Computed values

PBE predicts that tetragonal MnFeNi (space group I4mm, #107) (uniaxially strained by +2.25% along [001]) (remark: not the ground state) has a density of states within about 0.2 eV of the Fermi level of 1.371 states/eV per atom, a mean Fermi velocity of 2.252 10⁵ m/s, a spin polarisation near the Fermi level of 48.52 %, a largest spin moment on one atom of 2.286 μB, an energy relative to the unstrained cell of 3.704 meV/atom and a uniaxial stress, positive in tension of 4.965 GPa.
RPBE gives orthorhombic TiSi (titanium monosilicide) (space group Cmmm, #65) ((010) in-plane biaxial strain of +1.5%) a density of states within about 0.2 eV of the Fermi level of 0.560 states/eV per atom, an energy relative to the unstrained cell of 3.230 meV/atom and a mean in-plane stress, positive in tension of 2.506 GPa.
PBEsol predicts that V (space group Im-3m) has a density of states within about 0.2 eV of the Fermi level of 1.714 states/eV per atom, a mean Fermi velocity of 4.092 10⁵ m/s, a Drude plasma energy (mean over directions) of 8.424 eV and a resistivity times mean free path, ρλ (mean over directions) of 3.372 10⁻¹⁶ Ω m². In experiments on it, the plasma energy is 5.29 eV (from infrared Drude fit, optical).
LDA gives hexagonal NbP (niobium monophosphide) (space group P-6m2, #187) a density of states within about 0.2 eV of the Fermi level of 0.268 states/eV per atom and a mean Fermi velocity of 3.170 10⁵ m/s.
PBE gives TaSiC2 (space group P3m1) a density of states within about 0.2 eV of the Fermi level of 0.221 states/eV per atom.
optB86b-vdW predicts that B2 YCu (using the YZn cell parameters) has a density of states within about 0.2 eV of the Fermi level of 0.625 states/eV per atom and a mean Fermi velocity of 5.517 10⁵ m/s.
LAK gives rock-salt yttrium(III) phosphide a density of states within about 0.2 eV of the Fermi level of 0.040 states/eV per atom.
PBEsol gives PbSnNb2O6 (space group P4/mmm) (+2.4% biaxial strain in the (100) plane, other dimensions held) a density of states within about 0.2 eV of the Fermi level of 0.435 states/eV per atom and a mean in-plane stress, positive in tension of 9.745 GPa.